DFT results

RbNbAs2O8 (C2/m, #12) by HSE06 hybrid DFT => calculated E_g^dir 4.14 eV
Eu2BN2I (R-3m, #166) by r2SCAN meta-GGA => calculated E_g^dir 0.38 eV
CsOH (Cmc21, #36) by HSE06 hybrid DFT => calculated E_g^dir 5.62 eV
AlMgLiF6 (P312, #149) by r2SCAN meta-GGA => ρ_calc 3.26 g/cm^3, formation energy ΔE_cp relative to the most competing phases 10 meV/atom, cohesive energy 5.07 eV atom⁻¹
PdTiAs (Pnma, #62) by DFT (PBE) => calculated E_g 0.0 eV
MnH2 (I4/mmm, #139) by r2SCAN meta-GGA => V/N 6 Å^3/atom
FeMnLiF6 (R3, #146) by HSE06 hybrid DFT => formation energy from the elements -2.9 eV atom⁻¹
K3Se2Cl (P-62m, #189) by HSEsol => calculated E_g^dir 1.91 eV, ρ_calc 2.55 g/cm^3, formation energy ΔE_cp relative to the most competing phases 68 meV/atom
LuOF (R-3m, #166) by HSE06 hybrid DFT => calculated E_g 7.0 eV
LaRu2P2 (I4/mmm) by r2SCAN meta-GGA => ρ_calc 7.53 g/cm^3, formation energy ΔE_cp relative to the most competing phases -87 meV/atom, cohesive energy 5.81 eV atom⁻¹, Fermi-level density of states 0.54 per eV per atom
Pm2O3 (C2/m, #12), gap: HSE06, wavelength: 589, thickness: 500 by PBE with independent particles and HSE06's gap, at 589 nm (remark: 4f levels left out) => refractive index n at 589 nm (below the direct band gap) 2.09, Δn at 589 nm (for hν < direct E_g) 0.046
CsKBe2O3 (C2/m) by r2SCAN meta-GGA => V/N 18 Å^3/atom